Calculated properties

| Crystal | Case | Method | Result |
|---|---|---|---|
| gaseous InH2(tBu)⁺ | doublet, cation of: (tert-butyl)dihydridoindium | ωB97X-D3(BJ) | r(In-H) (center to ligand) 1.676 Å; r(In-C) (center to ligand) 2.456 Å; angle subtended at In by C and H 101 degrees; H–In–H interatomic angle 157 degrees |
| gaseous InH2(NH2) | name: amidodihydridoindium | ωB97X-D3(BJ) | r(In-H) (center to ligand) 1.709 Å; In–N interatomic distance 2.006 Å; H–In–H interatomic angle 129 degrees; angle subtended at In by H and N 115 degrees |
| gaseous InH3(C2H4) | name: (ethylene)trihydridoindium | ωB97X-D3(BJ) | r(In-H) (center to ligand) 1.725 Å; r(In-C) (center to ligand) 2.809 Å; smallest C2H4-In-H angle 93 degrees; largest C2H4-In-H angle 95 degrees; smallest angle between two In–H bonds at the same In atom 119 degrees; largest hydrogen–indium–hydrogen bond angle 120 degrees |
| gaseous InH2(OH) | - | PBE0-D3(BJ) | coordination bond length In-H, central atom to ligand 1.706 Å; coordination bond length In-O, central atom to ligand 1.994 Å; partial charge on the central In from IAO population analysis 0.86 e; net atomic charge of the central indium atom by Bader partitioning 1.32 e |
| gaseous InHMe⁺ | singlet, cation of: hydrido(methyl)indium | ωB97X-D3(BJ) | r(In-H) (center to ligand) 1.663 Å; In–C interatomic distance 2.074 Å; angle subtended at In by C and H 180 degrees |
| gaseous InH3(OMe2) | name: (dimethyl ether)trihydridoindium | ωB97X-D3(BJ) | r(In-H) (center to ligand) 1.730 Å; In–O interatomic distance 2.358 Å; smallest angle between two In–H bonds at the same In atom 118 degrees; largest hydrogen–indium–hydrogen bond angle 121 degrees; smallest H–In–O bond angle 93 degrees; max. bond angle H-In-O 96 degrees |
| gaseous InH2Cl⁻ | doublet, anion of: chlorodihydridoindium | ωB97X-D3(BJ) | r(In-H) (center to ligand) 1.779 Å; In–Cl interatomic distance 2.496 Å; smallest Cl–In–H bond angle 104 degrees; max. bond angle Cl-In-H 105 degrees; H–In–H interatomic angle 114 degrees |
| gaseous InH3(py)⁻ | doublet, anion of: trihydrido(pyridine)indium | ωB97X-D3(BJ) | r(In-H) (center to ligand) 1.766 Å; In–N interatomic distance 2.178 Å; smallest angle between two In–H bonds at the same In atom 113 degrees; largest hydrogen–indium–hydrogen bond angle 115 degrees; smallest H–In–N bond angle 103 degrees; max. bond angle H-In-N 106 degrees |
| gaseous InH3(CO) | name: carbonyltrihydridoindium | ωB97X-D3(BJ) | r(In-H) (center to ligand) 1.722 Å; In–C interatomic distance 2.650 Å; angle subtended at In by C and H 93 degrees; H–In–H interatomic angle 120 degrees |
| gaseous InHMe2⁻ | doublet, anion of: hydridodimethylindium | ωB97X-D3(BJ) | r(In-H) (center to ligand) 1.800 Å; r(In-C) (center to ligand) 2.228 Å; C–In–C interatomic angle 108 degrees; angle subtended at In by C and H 110 degrees |
| gaseous InHMeCl⁺ | doublet, cation of: chlorohydrido(methyl)indium | ωB97X-D3(BJ) | r(In-H) (center to ligand) 1.662 Å; In–C interatomic distance 2.513 Å; In–Cl interatomic distance 2.227 Å; angle subtended at In by C and Cl 97 degrees; angle subtended at In by C and H 103 degrees; angle subtended at In by Cl and H 160 degrees |
| gaseous InH2(SMe)⁺ | doublet, cation of: dihydrido(methanethiolato)indium | ωB97X-D3(BJ) | r(In-H) (center to ligand) 1.672 Å; In–S interatomic distance 2.635 Å; H–In–H interatomic angle 155 degrees; smallest H–In–S bond angle 101 degrees; max. bond angle H-In-S 104 degrees |